Computed values

We ran r2SCAN meta-GGA on BaSrInSn in Amm2 and found that its C44 is 15.8 GPa, its C55 is 18.0 GPa and its C66 is 28.2 GPa.
We ran r2SCAN+rVV10 on NiCrTe4 in C2/m and found that its C44 is 27.1 GPa, its C55 is 16.9 GPa, its C66 is 7.3 GPa, its C15 is -12.7 GPa, its C25 is 0.3 GPa and its C35 is -14.2 GPa.
When CuH3IO6·H2O in P212121 is calculated with r2SCAN+rVV10, the C44 is 31.6 GPa, the C55 is 41.9 GPa and the C66 is 20.5 GPa.
When C20H34N4O18U2 in P-1 is calculated with r2SCAN+rVV10, the C24 is -0.3 GPa, the C25 is 0.2 GPa, the C26 is 1.8 GPa, the C34 is 0.5 GPa, the C35 is -6.3 GPa and the C36 is -4.0 GPa.
When MgPd6Pt in Fm-3m is calculated with r2SCAN meta-GGA, the C11 is 218 GPa, the C12 is 160 GPa and the C44 is 79.0 GPa.
When Cs3VO3Se in P21/m is calculated with r2SCAN+rVV10, the C44 is 13.8 GPa, the C55 is 13.0 GPa, the C66 is 14.0 GPa, the C15 is 2.6 GPa, the C25 is 2.5 GPa and the C35 is -0.9 GPa.
We ran r2SCAN+rVV10 on C22H14N2 in P-1 and found that its C24 is -0.5 GPa, its C25 is -1.5 GPa, its C26 is -0.6 GPa, its C34 is 5.0 GPa, its C35 is 23.1 GPa and its C36 is 4.4 GPa.
We ran r2SCAN meta-GGA on Pd2HfSn in Pmmn and found that its C44 is 31.1 GPa, its C55 is 13.6 GPa and its C66 is 60.0 GPa.
We ran r2SCAN meta-GGA on ScPd4Sb in C2/m and found that its C11 is 224 GPa, its C12 is 139 GPa, its C13 is 83.8 GPa, its C22 is 191 GPa, its C23 is 123 GPa and its C33 is 231 GPa.
We ran r2SCAN meta-GGA on KBeP in Pnma and found that its C44 is 15.9 GPa, its C55 is 19.8 GPa and its C66 is 6.7 GPa.
We ran r2SCAN+rVV10 on C8H16N2O6Zn in P21/c and found that its C46 is -1.1 GPa.
We ran r2SCAN+rVV10 on ZnC8O4F4·4H2O in P-1 and found that its C11 is 48.9 GPa, its C12 is 26.2 GPa, its C13 is 31.1 GPa, its C22 is 52.8 GPa, its C23 is 23.5 GPa and its C33 is 63.2 GPa.